AuScP2Se6 (P-31c) was studied in r2SCAN-L (remark: doubtful: it includes the strain energy of another functional's geometry), where its formation energy from the elements equals -0.50 eV/atom.
Within r2SCAN meta-GGA, Sr2CuF6 (Cmce) (-0.5% uniaxial strain along [100]) is found to have a largest on-site spin moment of 0.749 Bohr magnetons, a strain energy of 0.150 meV/atom and a uniaxial tensile stress (negative in compression) of -0.497 GPa.